Formula & Case & Method & Remark & Result \\
\hline
(001)-oriented ferroelectric BaTiO$_{3}$ film (P4mm) sandwiched between short-circuited ruthenium-terminated RuAl(001) electrodes & 16 cation planes thick, ending in TiO2 below and BaO above, CsCl-type RuAl strained to fit the film, abrupt single-domain model, at the bottom electrode & PBEsol on r2SCAN+rVV10 geometries & the same calculation in r2SCAN+rVV10 missed its lab check; the electrode is strained by up to 5.9%; carriers spilled into the film in r2SCAN+rVV10, so barriers and fields reflect a pinned band edge, not the interface; includes any change in the interface's bonding & ΔΦ$_{B}$ for electrons (P away from electrode − P toward electrode) 0.54 eV \\
wurtzite-phase AlN (0001) layer between two grounded O-terminated RuO$_{2}$ (100) contacts & 8 cation planes thick, rutile RuO2 strained to fit the film, single domain & spin-polarized r2SCAN+rVV10 on geometries relaxed without spin & the same calculation in r2SCAN+rVV10 missed its lab check; an electrode reconstructed; an interface reacted; includes any change in the interface's bonding & ΔΦ$_{B}$ for electrons (P away from electrode − P toward electrode) 1.50 eV \\
shorted SrRuO$_{3}$(001)/PbTiO$_{3}$(001)/SrRuO$_{3}$(001) MFM stack (tetragonal P4mm ferroelectric, SrO electrode termination) & 21 cation planes thick, ending in TiO2, cubic perovskite SrRuO3 strained to fit the film, abrupt single-domain model & RPBE on r2SCAN+rVV10 geometries & the same calculation in r2SCAN+rVV10 missed its lab check; sensitive to spin; carriers spilled into the film in r2SCAN+rVV10, so barriers and fields reflect a pinned band edge, not the interface; includes any change in the interface's bonding & ΔΦ$_{B}$ for electrons (P away from electrode − P toward electrode) 1.52 eV \\
a shorted capacitor of tetragonal (P4mm) PbTiO3 (001) between Pt(001) electrodes & 17 cation planes thick, ending in TiO2, fcc Pt strained to fit the film, abrupt single-domain model, with Hf in place of all the outermost cations at its top interface, at the top electrode & TASK on r2SCAN+rVV10 geometries & the same calculation in r2SCAN+rVV10 missed its lab check; includes any change in the interface's bonding & ΔΦ$_{B}$ for electrons (P away from electrode − P toward electrode) -1.16 eV \\
wurtzite-phase Al$_{0.67}$Sc$_{0.33}$N (0001) layer between two grounded Ti-terminated TiN (111) contacts & 8 cation planes thick, ordered alloy with zigzag chains of the rarer cation, rock-salt TiN strained to fit the film, abrupt single-domain model, with 1/3 N removed for each outermost cation at its top interface, at the top electrode & TASK on r2SCAN+rVV10 geometries & the same calculation in r2SCAN+rVV10 missed its lab check; the electrode is strained by up to 5.6%; includes any change in the interface's bonding & ΔΦ$_{B}$ for electrons (P away from electrode − P toward electrode) -0.20 eV \\
(0001)-oriented wurtzite GaN between shorted (110)-oriented chromium electrodes & 8 cation planes thick, bcc Cr strained to fit the film, single domain & RPBE on r2SCAN+rVV10 geometries & the same calculation in r2SCAN+rVV10 missed its lab check; an interface reacted; sensitive to spin; carriers spilled into the film in r2SCAN+rVV10, so barriers and fields reflect a pinned band edge, not the interface; includes any change in the interface's bonding & ΔΦ$_{B}$ for electrons (P away from electrode − P toward electrode) -1.44 eV \\
shorted metal-ferroelectric-metal structure of Pca2_1 Hf$_{0.5}$Zr$_{0.5}$O$_{2}$(001) with Mo(110) as top and bottom electrodes & 8 cation planes thick, ordered alloy, bcc Mo strained to fit the film, abrupt single-domain model, polarization counted from cubic fluorite, with 1/2 N added for each outermost cation at its top interface, at the bottom electrode & r2SCAN+rVV10 & this method missed its lab check; includes any change in the interface's bonding & ΔΦ$_{B}$ for electrons (P away from electrode − P toward electrode) 0.14 eV; Φ$_{n}$(P away from electrode) − Φ$_{n}$(P toward electrode), scaled to a thick film 0.14 eV; effective screening length λ$_{eff}$ 0.011 Å \\
a shorted capacitor of polar (Pca21) Hf0.5Zr0.5O2 (001) between V-ended VN(111) electrodes & 8 cation planes thick, ordered alloy, rock-salt VN strained to fit the film, abrupt single-domain model, polarization counted from cubic fluorite & spin-polarized r2SCAN+rVV10 on geometries relaxed without spin & the same calculation in r2SCAN+rVV10 missed its lab check; includes any change in the interface's bonding & ΔΦ$_{B}$ for electrons (P away from electrode − P toward electrode) -0.34 eV \\
shorted metal-ferroelectric-metal structure of Pca2_1 ZrO$_{2}$(001) with Mo(110) as top and bottom electrodes & 6 cation planes thick, bcc Mo strained to fit the film, abrupt single-domain model, polarization counted from cubic fluorite & LDA on r2SCAN+rVV10 geometries & the same calculation in r2SCAN+rVV10 missed its lab check; the film is so thin that its interfaces distort its middle; includes any change in the interface's bonding & ΔΦ$_{B}$ for electrons (P away from electrode − P toward electrode) 0.11 eV \\
shorted metal-ferroelectric-metal structure of Pca2_1 Hf$_{0.5}$Zr$_{0.5}$O$_{2}$(111) with Ru(0001) as top and bottom electrodes & 6 cation planes thick, ordered alloy, hcp Ru strained to fit the film, abrupt single-domain model, polarization counted from cubic fluorite, with Al in place of all the outermost cations and 1/2 O removed for each outermost cation at its top interface, at the top electrode & r2SCAN+rVV10 & this method missed its lab check; includes any change in the interface's bonding & ΔΦ$_{B}$ for electrons (P away from electrode − P toward electrode) 0.13 eV; Φ$_{n}$(P away from electrode) − Φ$_{n}$(P toward electrode), scaled to a thick film 0.13 eV; effective screening length λ$_{eff}$ 0.019 Å \\
Pca2_1 Hf$_{0.5}$Zr$_{0.5}$O$_{2}$(001) ferroelectric capacitor with IrAl(110) top and bottom electrodes in short circuit & 8 cation planes thick, ordered alloy, CsCl-type IrAl strained to fit the film, abrupt single-domain model, polarization counted from cubic fluorite & r2SCAN+rVV10 & this method missed its lab check; includes any change in the interface's bonding & ΔΦ$_{B}$ for electrons (P away from electrode − P toward electrode) 0.01 eV; Φ$_{n}$(P away from electrode) − Φ$_{n}$(P toward electrode), scaled to a thick film 0.01 eV; effective screening length λ$_{eff}$ 0.001 Å \\
shorted metal-ferroelectric-metal structure of Pca2_1 Hf$_{0.5}$Zr$_{0.5}$O$_{2}$(001) with W(110) as top and bottom electrodes & 8 cation planes thick, ordered alloy, bcc W strained to fit the film, abrupt single-domain model, polarization counted from cubic fluorite, with 1/2 O added for each outermost cation at its top interface, at the top electrode & LDA on r2SCAN+rVV10 geometries & the same calculation in r2SCAN+rVV10 missed its lab check; includes any change in the interface's bonding & ΔΦ$_{B}$ for electrons (P away from electrode − P toward electrode) 0.25 eV \\
a shorted capacitor of tetragonal (P4mm) BaTiO3 (001) between RuO2-ended SrRuO3(001) electrodes & 17 cation planes thick, ending in BaO, cubic perovskite SrRuO3 strained to fit the film, abrupt single-domain model & spin-polarized r2SCAN+rVV10 on geometries relaxed without spin & the same calculation in r2SCAN+rVV10 missed its lab check; sensitive to spin; includes any change in the interface's bonding & ΔΦ$_{B}$ for electrons (P away from electrode − P toward electrode) 0.71 eV \\
short-circuited Ir(001)/KNbO$_{3}$(001)/Ir(001) capacitor with a tetragonal P4mm film & 17 cation planes thick, ending in NbO2, fcc Ir strained to fit the film, abrupt single-domain model & PBEsol on r2SCAN+rVV10 geometries & the same calculation in r2SCAN+rVV10 missed its lab check; sensitive to the k-mesh; carriers spilled into the film in r2SCAN+rVV10, so barriers and fields reflect a pinned band edge, not the interface; includes any change in the interface's bonding & ΔΦ$_{B}$ for electrons (P away from electrode − P toward electrode) 0.65 eV \\
short-circuited TaN(111)/Hf$_{0.5}$Zr$_{0.5}$O$_{2}$(001)/TaN(111) capacitor with a polar Pca2_1 film and Ta-terminated electrodes & 6 cation planes thick, ordered alloy, rock-salt TaN strained to fit the film, abrupt single-domain model, polarization counted from cubic fluorite & TASK on r2SCAN+rVV10 geometries & the same calculation in r2SCAN+rVV10 missed its lab check; the film is so thin that its interfaces distort its middle; an electrode reconstructed; includes any change in the interface's bonding & ΔΦ$_{B}$ for electrons (P away from electrode − P toward electrode) -0.68 eV \\
Pca2_1 ZrO$_{2}$(001) ferroelectric capacitor with NiAl(110) top and bottom electrodes in short circuit & 8 cation planes thick, CsCl-type NiAl strained to fit the film, abrupt single-domain model, polarization counted from cubic fluorite & PBEsol with a finer k-mesh on r2SCAN+rVV10 geometries & the same calculation in r2SCAN+rVV10 missed its lab check; the electrode is strained by up to 7.8%; an electrode reconstructed; includes any change in the interface's bonding & ΔΦ$_{B}$ for electrons (P away from electrode − P toward electrode) 0.36 eV \\
short-circuited CoAl(110)/wurtzite GaN(0001)/CoAl(110) capacitor & 8 cation planes thick, CsCl-type CoAl strained to fit the film, abrupt single-domain model & LDA on r2SCAN+rVV10 geometries & the same calculation in r2SCAN+rVV10 missed its lab check; sensitive to spin; includes any change in the interface's bonding & ΔΦ$_{B}$ for electrons (P away from electrode − P toward electrode) -0.74 eV \\
shorted metal-ferroelectric-metal structure of Pca2_1 HfO$_{2}$(001) with Cu(111) as top and bottom electrodes & 8 cation planes thick, fcc Cu strained to fit the film, abrupt single-domain model, polarization counted from cubic fluorite & PBEsol with a finer k-mesh on r2SCAN+rVV10 geometries & the same calculation in r2SCAN+rVV10 missed its lab check; the electrode is strained by up to 5.3%; includes any change in the interface's bonding & ΔΦ$_{B}$ for electrons (P away from electrode − P toward electrode) -0.23 eV \\
wurtzite-phase GaN (0001) layer between two grounded Nb-terminated NbN (111) contacts & 8 cation planes thick, rock-salt NbN strained to fit the film, single domain & PBEsol on r2SCAN+rVV10 geometries & the same calculation in r2SCAN+rVV10 missed its lab check; an interface reacted; a band edge is near the Fermi level in r2SCAN+rVV10, so carriers may spill into the film; includes any change in the interface's bonding & ΔΦ$_{B}$ for electrons (P away from electrode − P toward electrode) 0.54 eV \\
(0001)-oriented wurtzite Al$_{0.67}$Sc$_{0.33}$N between shorted (111)-oriented copper electrodes & 8 cation planes thick, ordered alloy with zigzag chains of the rarer cation, fcc Cu strained to fit the film, abrupt single-domain model & PBEsol on r2SCAN+rVV10 geometries & the same calculation in r2SCAN+rVV10 missed its lab check; includes any change in the interface's bonding & ΔΦ$_{B}$ for electrons (P away from electrode − P toward electrode) 0.26 eV \\
wurtzite-phase Al$_{0.75}$Sc$_{0.25}$N (0001) layer between two grounded Zr-terminated ZrN (111) contacts & 8 cation planes thick, ordered alloy with zigzag chains of the rarer cation, rock-salt ZrN strained to fit the film, abrupt single-domain model & TASK on r2SCAN+rVV10 geometries & the same calculation in r2SCAN+rVV10 missed its lab check; a band edge is near the Fermi level in r2SCAN+rVV10, so carriers may spill into the film; includes any change in the interface's bonding & ΔΦ$_{B}$ for electrons (P away from electrode − P toward electrode) -1.39 eV \\
wurtzite-structured GaN(0001) thin film with cobalt (0001) top and bottom electrodes shorted together & 8 cation planes thick, hcp Co strained to fit the film, abrupt single-domain model & PBEsol on r2SCAN+rVV10 geometries & the same calculation in r2SCAN+rVV10 missed its lab check; an electrode reconstructed; includes any change in the interface's bonding & ΔΦ$_{B}$ for electrons (P away from electrode − P toward electrode) -0.44 eV \\
wurtzite-phase Al$_{0.67}$Sc$_{0.33}$N (0001) layer between two grounded Ru-terminated RuAl (001) contacts & 8 cation planes thick, ordered alloy with zigzag chains of the rarer cation, CsCl-type RuAl strained to fit the film, abrupt single-domain model & spin-polarized r2SCAN+rVV10 on geometries relaxed without spin & the same calculation in r2SCAN+rVV10 missed its lab check; the electrode is strained by up to 5.5%; includes any change in the interface's bonding & ΔΦ$_{B}$ for electrons (P away from electrode − P toward electrode) 0.65 eV \\
short-circuited WSi$_{2}$(001)/HfO$_{2}$(001)/WSi$_{2}$(001) capacitor with a ferroelectric Pca2_1 film and Si-terminated electrodes & 8 cation planes thick, tetragonal WSi2 strained to fit the film, abrupt single-domain model, polarization counted from cubic fluorite & TASK on r2SCAN+rVV10 geometries & the same calculation in r2SCAN+rVV10 missed its lab check; includes any change in the interface's bonding & ΔΦ$_{B}$ for electrons (P away from electrode − P toward electrode) -0.76 eV \\